DFT results

Q: What does ωB97X-D3(BJ) give for the gas-phase conversion of RuCl₃I to RuCl₂I₂ via protonolysis by HI with release of HCl?
A: The separation between the H and I atoms of the second reactant's reacting bond is 1.61 angstrom and the Mayer bond order of the second reactant's reacting hydrogen–iodine bond is 0.99.